* monoclinic HfO₂ [P2₁/c], C–Sn complex (C_O–Sn_Hf), O site type: 3 × Hf at mean 2.08 Å, spin polarization 0 μB at q = +2 and 1 μB at q = +1, metastable minimum used for q = +1: DD-r2SCAN (remark: it has rearranged away from the named sites; one charge is never the lowest (negative U); from an extrapolated curve; such barriers missed their lab check, and real ones can be far lower) classical electron trapping barrier from configuration-coordinate potential energy curves, defect charge +2 before capture 0.09 eV
* 4H-SiC, Al–vacancy complex (Al_Si–v_C), hk configuration, C(h) and Si(k) sites, total magnetic moment 1 μ_B for q = 0 and 0 μ_B for q = -1: DFT (r2SCAN) (remark: the spin is unsure; such barriers missed their lab check, and real ones can be far lower) classical electron trapping barrier from configuration-coordinate potential energy curves, defect charge 0 before capture 0.01 eV, activation barrier for capture of an electron at charge 0, Marcus model 0.00 eV, hole capture barrier from Marcus theory (initial charge state -1) 1.29 eV
* wurtzite AlN [P6₃mc], Ga–vacancy complex (Ga_Al–v_Al), N↑ − N↓ equivalent to 1 μB at q = -2 and 0 μB at q = -3, higher-lying local minimum at q = -2: HISS (remark: such barriers missed their lab check, and real ones can be far lower) classical electron trapping barrier from configuration-coordinate potential energy curves, defect charge -2 before capture 1.61 eV, activation barrier for capture of an electron at charge -2, Marcus model 1.62 eV, hole capture barrier from Marcus theory (initial charge state -3) 1.75 eV
* tetragonal SrTiO₃ [I4/mcm], missing Ti atom, N↑ − N↓ equivalent to 0 μB at q = -2 and 1 μB at q = -3, higher-lying local minimum at q = -2: HISS (remark: one charge is never the lowest (negative U); one vibration describes it poorly; depends on the cell's size; may include a distortion of the host itself; from an extrapolated curve; such barriers missed their lab check, and real ones can be far lower) classical electron trapping barrier from configuration-coordinate potential energy curves, defect charge -2 before capture 0.45 eV, activation barrier for capture of an electron at charge -2, Marcus model 0.27 eV, hole capture barrier from Marcus theory (initial charge state -3) 0.29 eV
* alpha-Al₂O₃ [R3̄c], Ta-for-Al substitution, N↑ − N↓ equivalent to 1 μB at q = -3 and 0 μB at q = -4, higher-lying local minimum at q = -4: hybrid DFT (HSE06) (remark: one charge is never the lowest (negative U); such barriers missed their lab check, and real ones can be far lower) classical electron trapping barrier from configuration-coordinate potential energy curves, defect charge -3 before capture 0.30 eV, activation barrier for capture of an electron at charge -3, Marcus model 0.30 eV
* diamond cubic Si, Pt–F complex (Pt_Si–Fᵢ), N↑ − N↓ equivalent to 1 μB at q = 0 and 0 μB at q = -1, higher-lying local minimum at q = -1: DD-r2SCAN (remark: from an extrapolated curve; such barriers missed their lab check, and real ones can be far lower) classical electron trapping barrier from configuration-coordinate potential energy curves, defect charge 0 before capture 0.00 eV, classical hole-capture energy barrier from the crossing of the configuration-coordinate curves, initial charge -1 1.21 eV
* ordered Hf₀.₅Zr₀.₅O₂ [Pc], W–H complex (W_Hf–Hᵢ), N↑ − N↓ equivalent to 1 μB at q = -2 and 0 μB at q = -3, higher-lying local minimum at q = -2: hybrid DFT (HSE06) (remark: such barriers missed their lab check, and real ones can be far lower) classical electron trapping barrier from configuration-coordinate potential energy curves, defect charge -2 before capture 0.00 eV, activation barrier for capture of an electron at charge -2, Marcus model 0.00 eV
* wurtzite GaN [P63mc], interstitial Ta, net spin 1 μB at charge +2 and 0 μB at charge +1, in a metastable form at charge +2: HISS (remark: the same atoms are lower as another defect; such barriers missed their lab check, and real ones can be far lower) classical electron trapping barrier from configuration-coordinate potential energy curves, defect charge +2 before capture 0.44 eV, activation barrier for capture of an electron at charge +2, Marcus model 0.21 eV
* m-ZrO₂, N-for-O substitution, O site type: 3 × Zr at mean 2.09 Å, spin polarization 1 μB at q = +2 and 0 μB at q = +1, metastable minimum used for q = +2: DFT (r2SCAN) (remark: one charge is never the lowest (negative U); the host also self-traps holes; such barriers missed their lab check, and real ones can be far lower) classical hole-capture energy barrier from the crossing of the configuration-coordinate curves, initial charge +1 0.00 eV, hole capture barrier from Marcus theory (initial charge state +1) 0.01 eV
* rhombohedral perovskite LaAlO₃, Cu-for-Al substitution, M_tot = 0 μ_B at q = +2, M_tot = 1 μ_B at q = +1: HISS (remark: the spin is unsure; a lower electronic state was found; such barriers missed their lab check, and real ones can be far lower) classical hole-capture energy barrier from the crossing of the configuration-coordinate curves, initial charge +1 0.09 eV, hole capture barrier from Marcus theory (initial charge state +1) 0.10 eV
* hexagonal La₂O₃, Cr-for-La substitution, M_tot = 1 μ_B at q = +2, M_tot = 2 μ_B at q = +1: DD-r2SCAN (remark: the host also self-traps holes; from an extrapolated curve; such barriers missed their lab check, and real ones can be far lower) classical hole-capture energy barrier from the crossing of the configuration-coordinate curves, initial charge +1 0.02 eV
* low quartz (SiO₂), Mg–Li complex (Mg_Si–Liᵢ), M_tot = 2 μ_B at q = +1, M_tot = 1 μ_B at q = 0: DD-r2SCAN (remark: the spin is unsure; from an extrapolated curve; such barriers missed their lab check, and real ones can be far lower) classical hole-capture energy barrier from the crossing of the configuration-coordinate curves, initial charge 0 0.42 eV